DFT results

| compound | case | functional | mean Ca–O(aqua) distance [Å] | number of hydrogen bonds donated to outer-sphere water molecules | number of hydrogen bonds accepted from outer-sphere water molecules |
|---|---|---|---|---|---|
| aqueous [Ca(H2O)8]²⁺ | square antiprismatic, singlet | B3LYP-D4/C-PCM with 12 explicit outer waters | 2.514 | 13 | 5 |